{"formula": "hexagonal Li3Sr2Al", "sg": "P63/mmc, No. 194", "case": "wavelength: 300, thickness: 10", "xc": "PBE", "chroma": 2, "total solar absorptance of a smooth, flat surface [%]": 34, "luminous transmittance T_lum at a film thickness of 10 nm [%]": 41, "width of the photon-energy range with indefinite permittivity [eV]": 0.00}
{"formula": "hexagonal LuRh3B2", "sg": "P6/mmm, No. 191", "case": "wavelength: 633, thickness: 10", "xc": "r2SCAN+rVV10", "chroma": 6, "total solar absorptance of a smooth, flat surface [%]": 40, "luminous transmittance in daylight (10 nm film) [%]": 29, "width of the photon-energy range with indefinite permittivity [eV]": 0.00, "variation of reflectance R with polarisation at 633 nm [points]": 25}
{"formula": "Y2Pt", "sg": "Pnma", "case": "wavelength: 633, thickness: 10", "xc": "r²SCAN", "chroma": 10, "total solar absorptance of a smooth, flat surface [%]": 48, "luminous transmittance in daylight (10 nm film) [%]": 27, "width of the photon-energy range with indefinite permittivity [eV]": 0.00, "variation of reflectance R with polarisation at 633 nm [points]": 2}
{"formula": "orthorhombic LiTiIn4", "sg": "Pmmm, No. 47", "case": "wavelength: 300, thickness: 10", "xc": "r²SCAN", "chroma": 1, "total solar absorptance of a smooth, flat surface [%]": 30, "luminous transmittance in daylight (10 nm film) [%]": 14, "width of the photon-energy range with indefinite permittivity [eV]": 0.00, "variation of reflectance R with polarisation at 300 nm [points]": 11}
{"formula": "hexagonal YCdSi", "sg": "P-6m2, No. 187", "case": "wavelength: 633, thickness: 10", "xc": "r²SCAN", "chroma": 6, "total solar absorptance of a smooth, flat surface [%]": 52, "luminous transmittance in daylight (10 nm film) [%]": 25, "width of the photon-energy range with indefinite permittivity [eV]": 0.00, "variation of reflectance R with polarisation at 633 nm [points]": 4}
{"formula": "tetragonal WBeB", "sg": "I41md, No. 109", "case": "wavelength: 633, thickness: 10", "xc": "PBEsol", "chroma": 11, "total solar absorptance of a smooth, flat surface [%]": 36, "luminous transmittance in daylight (10 nm film) [%]": 27, "width of the photon-energy range with indefinite permittivity [eV]": 0.00, "variation of reflectance R with polarisation at 633 nm [points]": 16}
{"formula": "tetragonal SrCd2In", "sg": "P4/mmm, No. 123", "case": "wavelength: 532, thickness: 10", "xc": "PBEsol", "chroma": 4, "total solar absorptance of a smooth, flat surface [%]": 20, "luminous transmittance in daylight (10 nm film) [%]": 35, "width of the photon-energy range with indefinite permittivity [eV]": 0.00, "variation of reflectance R with polarisation at 532 nm [points]": 6}
{"formula": "tetragonal GeP", "sg": "I4mm", "case": "wavelength: 800, thickness: 10", "xc": "PBEsol", "chroma": 9, "total solar absorptance of a smooth, flat surface [%]": 36, "luminous transmittance in daylight (10 nm film) [%]": 15, "width of the photon-energy range with indefinite permittivity [eV]": 0.57, "variation of reflectance R with polarisation at 800 nm [points]": 23}
{"formula": "rhombohedral Hg3TaS2", "sg": "R3m, No. 160", "case": "wavelength: 633, thickness: 10", "xc": "r²SCAN", "chroma": 2, "total solar absorptance of a smooth, flat surface [%]": 53, "luminous transmittance T_lum at a film thickness of 10 nm [%]": 36, "width of the photon-energy range with indefinite permittivity [eV]": 0.00}
{"formula": "hexagonal SrTlIn", "sg": "P63mc, No. 186", "case": "wavelength: 275, thickness: 10", "xc": "r²SCAN", "chroma": 3, "total solar absorptance of a smooth, flat surface [%]": 38, "luminous transmittance in daylight (10 nm film) [%]": 15, "width of the photon-energy range with indefinite permittivity [eV]": 0.00, "variation of reflectance R with polarisation at 275 nm [points]": 23}
{"formula": "tetragonal ScTiRh5P2", "sg": "P4/mmm, No. 123", "case": "wavelength: 405, thickness: 10", "xc": "r²SCAN", "chroma": 1, "total solar absorptance of a smooth, flat surface [%]": 40, "luminous transmittance in daylight (10 nm film) [%]": 13, "width of the photon-energy range with indefinite permittivity [eV]": 0.00, "variation of reflectance R with polarisation at 405 nm [points]": 4}
{"formula": "La2YBi3Te2", "sg": "I4/mmm", "case": "wavelength: 633, thickness: 10", "xc": "r²SCAN", "chroma": 11, "total solar absorptance of a smooth, flat surface [%]": 52, "luminous transmittance T_lum at a film thickness of 10 nm [%]": 32, "width of the photon-energy range with indefinite permittivity [eV]": 1.02}